Simulation summary

At the rev-vdW-DF2 level, NiCu2Al (Cmmm) (+3% biaxial strain parallel to (010), zero out-of-plane strain) shows an average DOS within approximately ±0.2 eV of the Fermi level of 0.541 states/eV per atom and an average Fermi velocity of 4.573 10⁵ m/s.